Simulation summary

| crystal | system | theory | remark | result |
|---|---|---|---|---|
| clean Mo(110) | surface Mo atom (bonded to 10 Mo, and to Cl of the adsorbate; level with the adsorbate-free surface's top heavy atom; one of 2 alike) beside the adsorbed product of the step HfCl4 → HfCl3* + Cl*, coverage 0.89 per nm² | RPBE ΔSCF on r2SCAN+rVV10 geometries | its lab check passed, but had no case like this; the product may have lower forms | Mo 3d5/2 BE (vs. E<sub>F</sub>, one-point calibration to experiment) 227.71 eV; Mo 3d5/2 core-level shift with respect to the substrate line -0.19 eV |
| clean Rh(111) | Mo atom (in C4MoO4; bonded to 4 C and O, and to 4 Rh of the surface) of reacted Mo(CO)6 (split into C4MoO4 (on Rh) and 2 × CO (on Rh)), coverage 1.01 per nm² | RPBE ΔSCF on r2SCAN+rVV10 geometries | its lab check passed, but had no case like this; its calibration, in a metal, may not carry over; other products may be lower; less sure for a transition metal in a compound | Mo 3d5/2 BE (vs. E<sub>F</sub>, one-point calibration to experiment) 227.51 eV |
| bare TiN(100) | Mo atom (bonded to 6 F, and to N of the surface) of intact adsorbed MoF6, coverage 0.86 per nm² | PBEsol ΔSCF on r2SCAN+rVV10 geometries | its lab check passed, but had no case like this; its calibration, in a metal, may not carry over; less sure for a transition metal in a compound | Mo 3d5/2 BE (vs. E<sub>F</sub>, one-point calibration to experiment) 230.08 eV |
| wurtzite (B4) ZnO with a bare (10-10) surface | Mo atom (in MoO2; bonded to 2 O, and to 3 O of the surface) of the adsorbed product of the step MoO2Cl* → MoO2* + Cl* (earlier: MoO2Cl2 dissociates at its bond to Cl), coverage 0.75 per nm² | r2SCAN ΔSCF on r2SCAN+rVV10 geometries | its lab check passed, but had no case like this; its calibration, in a metal, may not carry over; the product may have lower forms; less sure, as electrons probably drifted into a level that the hole pulls down; functionals disagree widely; less sure for a transition metal in a compound | BE(Mo 3d5/2) relative to E<sub>vac</sub> of the surface prior to adsorption (single-line experimental calibration) 236.88 eV |
| hydroxylated m-HfO<sub>2</sub>(-111) with terminal and bridging OH coverages of 2.3 and 2.3 nm⁻² | Mo atom (in F4HMoO; bonded to 4 F and O, and to 2 O of the surface) of the adsorbed product of the step O-MoF5* + H2O → O-MoF4(OH)* + HF (earlier: MoF6 binds at O-H and loses F as HF), coverage 0.76 per nm² | PBEsol ΔSCF on r2SCAN+rVV10 geometries | its lab check passed, but had no case like this; its calibration, in a metal, may not carry over; the product may have lower forms; less sure, as electrons probably drifted into a level that the hole pulls down; functionals disagree widely; less sure for a transition metal in a compound | BE(Mo 3d5/2) relative to E<sub>vac</sub> of the surface prior to adsorption (single-line experimental calibration) 238.69 eV |
| bare, unpassivated NiSi(010) (space group No. 62, Pnma setting, b shortest) | Mo atom (bonded to 5 Cl, and to 2 Si of the surface) of intact adsorbed MoCl5, coverage 0.89 per nm² | PBEsol ΔSCF on r2SCAN+rVV10 geometries | its lab check passed, but had no case like this; the thin slab distorts; the surface is metastable, as it has a lower form; partly dissociated, with a bond stretched by over 18%; its calibration, in a metal, may not carry over; at best metastable, as a reacted form is lower; about the mean of a spin-split line; less sure for a transition metal in a compound | Mo 3d5/2 BE (vs. E<sub>F</sub>, one-point calibration to experiment) 228.32 eV |
| SiO<sub>2</sub>(101) (α-cristobalite, single SiOH: 4.9 nm⁻²) | Mo atom (in C4H13MoN2; bonded to H and 2 N, and to O of the surface) of the adsorbed product of the step O-Mo(NMe2)3* → O-MoH(NMe2)2* + MeN=CH2 (earlier: Mo(NMe2)4 binds at O-H and loses NMe2 as HNMe2), coverage 0.61 per nm² | r2SCAN ΔSCF on r2SCAN+rVV10 geometries | its lab check passed, but had no case like this; not fully relaxed in its magnetic state; its calibration, in a metal, may not carry over; the product may have lower forms; less sure for a transition metal in a compound | BE(Mo 3d5/2) relative to E<sub>vac</sub> of the surface prior to adsorption (single-line experimental calibration) 234.99 eV |
| gaseous molybdenum hexafluoride (MoF6) | Mo atom (bonded to 6 F), isolated molecule | HSE06 ΔSCF on r2SCAN+rVV10 geometries | its lab check passed, but lacked some of these elements; its calibration, in a metal, may not carry over; functionals disagree widely; less sure for a transition metal in a compound | Mo 3d5/2 photoelectron peak position on a vacuum-referenced binding-energy scale calibrated with one experimental line 244.83 eV |
| amorphous Al<sub>2</sub>O<sub>3</sub> sandwiched between Mo(110) electrodes with 6.2 additional O atoms/nm² | Mo atom (bonded to 1 O at 2.21 Å, 8 Mo at 2.53 to 3.30 Å and 1 Al at 2.78 Å; 2.0 Å from the defect's centre; in the electrode's outer plane) at an O vacancy (1.2 Å outside the electrode's outer plane) in a stack | r2SCAN ΔSCF | atoms' shifts narrowly missed their lab check; one small model of the interface; the stack has a lower, rebuilt form | Mo 3d5/2 BE (vs. E<sub>F</sub>, calibrated to one measured line) 227.92 eV; ΔBE of Mo 3d (reference: mean line inside the electrode, defect absent) -0.15 eV |
| clean C54 TiSi<sub>2</sub>(001) surface | Mo atom (in F4Mo; bonded to 4 F, and to 2 Si of the surface) of reacted MoF6 (split into F4Mo (on Si and Ti) and 2 × F (on Ti)), coverage 0.64 per nm² | RPBE ΔSCF on r2SCAN+rVV10 geometries | its lab check passed, but had no case like this; the thin slab distorts; the surface is metastable, as it has a lower form; its calibration, in a metal, may not carry over; other products may be lower; less sure for a transition metal in a compound | Mo 3d5/2 BE (vs. E<sub>F</sub>, one-point calibration to experiment) 229.01 eV |
| gaseous bis(tert-butylimido)bis(dimethylamido)molybdenum (Mo(NtBu)2(NMe2)2) | Mo atom (bonded to 4 N), isolated molecule | r2SCAN ΔSCF on r2SCAN+rVV10 geometries | its lab check passed, but lacked some of these elements; its calibration, in a metal, may not carry over; less sure for a transition metal in a compound | Mo 3d5/2 photoelectron peak position on a vacuum-referenced binding-energy scale calibrated with one experimental line 235.18 eV |
| amorphous SiO<sub>2</sub> sandwiched between Mo(110) electrodes with 1.8 additional O atoms/nm² | Mo atom (bonded to 1 O at 2.29 Å, 8 Mo at 2.52 to 3.15 Å and 1 Si at 2.60 Å; in the electrode's outer plane) in a stack | LAK ΔSCF on r2SCAN geometries | atoms' shifts narrowly missed their lab check; one small model of the interface; the stack has a lower, rebuilt form | Mo 3d5/2 BE (vs. E<sub>F</sub>, calibrated to one measured line) 228.02 eV; Mo 3d CLS vs. mean BE inside the electrode -0.10 eV |
| bare W(110) | Mo atom (in C8H22MoN4; bonded to H and 4 N, and to 2 W of the surface) of reacted Mo(NMe2)4 (split into C8H22MoN4 (on W) and 2 × H (on W)), coverage 0.88 per nm² | PBEsol ΔSCF on r2SCAN+rVV10 geometries | its lab check passed, but had no case like this; its calibration, in a metal, may not carry over; other products may be lower; less sure for a transition metal in a compound | Mo 3d5/2 BE (vs. E<sub>F</sub>, one-point calibration to experiment) 228.04 eV |
| clean Ir(111) | Mo atom (bonded to 5 Cl, and to 3 Ir of the surface) of intact adsorbed MoCl5, coverage 0.98 per nm² | RPBE ΔSCF on r2SCAN+rVV10 geometries | its lab check passed, but had no case like this; may be in another magnetic state; its calibration, in a metal, may not carry over; less sure for a transition metal in a compound | Mo 3d5/2 BE (vs. E<sub>F</sub>, one-point calibration to experiment) 228.60 eV |
| bare m-ZrO<sub>2</sub>(-111) surface | Mo atom (bonded to 2 O and 2 Cl, and to 2 O of the surface) of intact adsorbed MoO2Cl2, coverage 0.75 per nm² | HSE06 ΔSCF on r2SCAN+rVV10 geometries | its lab check passed, but had no case like this; its calibration, in a metal, may not carry over; at best metastable, as a reacted form is lower; less sure, as electrons probably drifted into a level that the hole pulls down; functionals disagree widely; less sure for a transition metal in a compound | BE(Mo 3d5/2) relative to E<sub>vac</sub> of the surface prior to adsorption (single-line experimental calibration) 238.19 eV |
| Mo(110)/m-HfO<sub>2</sub>(010)/Mo(110) stack with 5.6 extra O atoms per nm² | Mo atom (bonded to 14 Mo at 2.67 to 3.20 Å; 4.4 Å into the electrode from the electrode's outer plane) in a stack | PBEsol ΔSCF on r2SCAN geometries | atoms' shifts narrowly missed their lab check; one small model of the interface | Mo 3d5/2 BE (vs. E<sub>F</sub>, calibrated to one measured line) 228.18 eV; Mo 3d CLS vs. mean BE inside the electrode -0.01 eV; initial-state shift ΔE<sub>B</sub> of the Mo 3d level relative to its mean in the interior of the electrode -0.01 eV; Mo 3d BE shift due to final-state effects, relative to the mean BE inside the electrode 0.00 eV |